First-principles data

Calculations on V₄FeW₃ in Im3̄m, no. 229 (under +5.4% shear between [110] and [001]) with PET-OMAD-S (machine-learned potential) yield an energy relative to the unstrained cell of 9.267 meV/atom and a shear stress of 4.122 GPa.
With G0W0+BSE, we obtain for KBO₂ in C2/m, no. 12 a binding energy of the lowest direct exciton of 1.138 eV and a refractive index at 589 nm with excitons of 1.547. Measurements on KBO2 (R-3c) find a refractive index of 1.45 (at 589 nm, least principal value).
With OFR2, we obtain for Na₂AuCoO₄ in Cm, no. 8 (biaxial ε∥ = -0.75%, (100) plane) a largest spin moment on one atom of 1.558 μB.
Calculations on InN in F-43m (+1% uniaxial strain along [110]) with DFT (r2SCAN) yield a density of 6.805 g/cm³, a mean distance to the nearest neighbour of 2.168 Å, a shortest distance from N to its first shell of neighbours of 2.168 Å, a longest distance from N to its first shell of neighbours of 2.171 Å and a mean transverse strain of -0.324 %. As measured, unstrained InN (cubic, F-43m) has a density of 6.97 g/cm³ (X-ray).